DFT results

r²SCAN+rVV10 gives CsThPa2O3N3 in C2/m an E_f of -2.65 eV atom⁻¹.
r2SCAN meta-GGA predicts that D03 Fe3Ge has an E_f of -0.01 eV atom⁻¹.
r2SCAN meta-GGA gives Pt4Zn11Al in P-42m an E_f of -0.47 eV atom⁻¹.
r2SCAN meta-GGA predicts that Pd2PtSb3 in P6_322 has an E_f of -0.43 eV atom⁻¹.
r²SCAN+rVV10 predicts that La2InGe2 in P4/mbm has an E_f of -0.88 eV atom⁻¹.
HSE06 hybrid DFT predicts that Ti3Si21N32 in P-6 has an E_f of -1.20 eV atom⁻¹.
r2SCAN meta-GGA predicts that LiRhSi2O6 in C2/c has an E_f of -2.37 eV atom⁻¹.
HSEsol predicts that Cu2Al2Si3P4Se4 in P-4 has an E_f of -0.52 eV atom⁻¹.